At the AM05 level, Li₂NbBiO₆ in R-3 shows a heat of formation of -1.8 eV per atom.
According to GGA-PBEsol, Ti₂Sn₃O₁₀ in Cmmm has a direction-averaged hole mass m_h (harmonic mean) of 1.722 mₑ.
According to GGA-PBEsol, m-hafnium oxide has an electron effective mass of 1.26 mₑ.
At the r²SCAN level, AlInGa₄P₄As₂ in Cm ((100) in-plane biaxial strain of -2%) (remark: doubtful) shows an electron effective mass of 0.36 mₑ.